Compound; Symmetry; Theory; Remark; Result; expt.
HgF; P6₃mc, #186; r2SCAN+D3(BJ); -; ΔEf -1.00 eV/atom; Hg2F2 (tetragonal, I4/mmm): formation enthalpy -492 kJ/mol (298 K)
NbFeAs; P-62m, #189; HSE06; "not the ground state; doubtful: it relaxed to a cell whose proportions differ from the given one's by over 8%"; ΔEf -0.40 eV/atom; -
HfPd₄In₃; R-3m, #166; PET-OMAD-S (machine-learned potential); -; bulk modulus B0 135 GPa; -
Ba₂SrCdTe₄; P2/m, #10; r2SCAN; -; bulk modulus B0 35 GPa; -